Computed values

Compound  Symmetry  Theory  Remark  Magnetization M [Bohr magnetons per atom]
MnZr$_{3}$N$_{5}$ (manganese zirconium nitride)  P2$_{1}$/m  r²SCAN  -  0.00
intermetallic Zr$_{2}$Mn$_{5}$Sn$_{3}$  P3m1  r²SCAN  the magnetic order is undecided  0.22
Pb2TiO5  Pnma  r2SCAN+rVV10  -  0.00
ScIrSbTe$_{5}$  P1  r2SCAN+rVV10  -  0.00
GeTa$_{2}$Te$_{6}$  P$\bar{1}$  r2SCAN+rVV10  -  0.00
Cu1 O6 Sb1 Sr2  Fm-3m, #225  r2SCAN+U  -  0.00
Fe(BF$_{4}$)F  C2/c  r2SCAN+U  -  0.00
MgSc2TaS6  F222  r2SCAN+rVV10  -  0.00
ZrFeRu$_{2}$B$_{4}$ (zirconium iron ruthenium boride)  P$\bar{6}$m2  r²SCAN  the magnetic order is undecided  0.60
MoSi$_{2}$O$_{7}$  C2  r²SCAN  -  0.00
Zn$_{2}$SnAs$_{2}$Po  P3m1  r2SCAN+rVV10  -  0.00
1T-NbTe$_{2}$  -  r2SCAN+rVV10  the magnetic order is undecided  0.00